We ran derived from a search for surface states (r2SCAN) on LiNbO3-type magnesium metastannate and found that its fraction of the bulk semilocal band gap retained at the surface is 55 %. We ran r²SCAN on Ti2NbC3 (space group Pnma) and found that its magnetic moment is 0.00 μB per atom. We ran r²SCAN on V (space group Pm-3m) (no spin) and found that its formation energy per atom is 0.05 eV per atom. When Na3LiHf2S6 (space group C2/m) is calculated with HSE, the theoretical smallest direct gap is 3.17 eV, the bandgap calculated with spin–orbit coupling (SOC) is 2.94 eV, the ρ is 4.29 g/cc and the energy relative to the most stable decomposition products is 14 meV atom⁻¹.